First-principles data

Ta(CH3)3(ads) on nitrogen-terminated ε-TaN(10-11)
functional: RPBE//rev-vdW-DF2
remark: the same calculation in rev-vdW-DF2 missed its lab check
formation energy (reference species: Ta(s), CH4(g), H2(g)): 1.75 eV

Ru(10-15) with adsorbed CH2C(C)CHO
functional: optB88-vdW//rev-vdW-DF2
remark: the same calculation in rev-vdW-DF2 missed its lab check
formation energy E_f with respect to gaseous CH4, H2O and H2: 3.22 eV

O vacancy in the vicinity of the a-InGaZnO4/a-SiO2 interface, 1.6 Å deep in a-SiO2 from interface 1, bonded to 2 Si and 1 Zn, for EF at the valence band edge of a-InGaZnO4 and O2 molecules as the reservoir
functional: HSE06
remark: one site in one model; a nearby site is lower; a lower state of another sort isn't counted; not checked against measurements
ΔHf (q = +1): 4.36 eV

ring-C6 adsorbed on Si-terminated IrSi(011) (axes b < a < c), ring-C6: a ring of bare carbon atoms
functional: rev-vdW-DF2
remark: this method missed its lab check
formation energy w.r.t. CH4(g) + H2(g): 11.96 eV

N(ads) on CoSi2(110), Co/Si-terminated
functional: RPBE//rev-vdW-DF2
remark: the same calculation in rev-vdW-DF2 missed its lab check
formation energy w.r.t. NH3(g) + H2(g): 0.93 eV

H interstitial in amorphous Ga-Zn-O (Ga:Zn = 1:1), mean over 3 sites with 1 Ga around the site, Fermi level at the conduction band minimum, against ½H2
functional: HSE06
remark: a learned potential made the glass; not checked against measurements
formation energy E_f of the -1 charge state (-1 state restricted to the hydride): 0.59 eV

F interstitial in amorphous Ga-Zn-O (Ga:Zn = 1:5), site where it relaxes to a fluoride ion in the -1 charge state, d(F–Zn) = 2.00, 2.14, 2.37 Å, EF = EC, μ_F = ½E(F2)
functional: HSE06 (relaxed in HSE06)
remark: a learned potential made the glass; not checked against measurements; one site in one model
charged-state formation energy (q = -1): -3.18 eV

(N2)_i in a-InGaZnO4 (3 K/ps quench), at a void-edge site hosting molecular N2 at q = 0, neither N coordinated to a metal, EF = EC, N2 gas reference
functional: DD-PBE0
remark: a learned potential made the glass; not checked against measurements; without dispersion; one site in one model; includes a lasting rearrangement of the glass
charged-state formation energy (q = 0): 1.23 eV

oxygen interstitial defect in amorphous In-Ga-Zn oxide of metal composition In:Ga:Zn = 1:4:1, averaged over sites, Fermi level at EC, chemical potential from ½O2
functional: HISS
remark: a learned potential made the glass; not checked against measurements, and a related check on crystals missed
charged-state formation energy (q = 0): 0.85 eV
charged-state formation energy (q = -2): -2.64 eV

Mo(CO)2/t-MoSi2(112) (Si-terminated)
functional: rev-vdW-DF2
remark: this method missed its lab check
formation energy ΔEf with respect to solid molybdenum and gaseous CH4, H2O and H2: 2.27 eV

Ti(NH3)CpCl2 adsorbed on N/Ti-terminated TiN(100)
functional: r2SCAN+rVV10//rev-vdW-DF2
remark: the same calculation in rev-vdW-DF2 missed its lab check; some starts fell apart, so it may be short-lived
formation energy (reference states: Ti(s), CH4(g), HCl(g), NH3(g), H2(g)): 0.16 eV

O vacancy near the interface of a-HfO2 on ML WS2, in a-HfO2, 6.1 Å from interface 1, site bonded to 3 Hf, EF at the monolayer WS2 VBM, referenced to molecular O2
functional: r2SCAN+rVV10
remark: one site in one model; not checked against measurements
ΔHf (q = +1): 4.35 eV
ΔHf (q = 0): 6.78 eV

additional H2O unit in noncrystalline In2O3 (present as the molecule or as two hydroxyl species), at a site beside a void where it rests at charge 0 as two hydroxyls, with O bonded to In at 2.14 Å, In at 2.21 Å, In at 2.64 Å, and O bonded to In at 2.25 Å, In at 2.29 Å, In at 2.30 Å, Fermi level at the conduction band minimum, against water vapour
functional: HSE06
remark: a learned potential made the glass; not checked against measurements, and a related check on crystals missed; without dispersion; one site in one model; includes a lasting rearrangement of the glass
charged-state formation energy (q = 0): -1.35 eV

CH2CC adsorbed on Mo(321)
functional: RPBE//rev-vdW-DF2
remark: the same calculation in rev-vdW-DF2 missed its lab check
formation energy w.r.t. CH4(g) + H2(g): 3.10 eV

self-trapped holes (a peroxide at charge +2) in amorphous In-Ga-Zn oxide (In:Ga:Zn = 3:1:2), on atoms within a few Å of an O site at the top of the valence band, originally bonded to Zn at 1.86 Å, Zn at 1.92 Å, Zn at 1.96 Å, Fermi level at the conduction band minimum, against the perfect film
functional: DD-PBE0
remark: a learned potential made the glass; not checked against measurements, and a related check on crystals missed; a single hole may be bound too weakly; one site in one model
charged-state formation energy (q = +1): 1.79 eV

Ir(211) with adsorbed CH2CH(CH2)O
functional: RPBE//rev-vdW-DF2
remark: the same calculation in rev-vdW-DF2 missed its lab check
formation energy E_f with respect to gaseous CH4, H2O and H2: 3.51 eV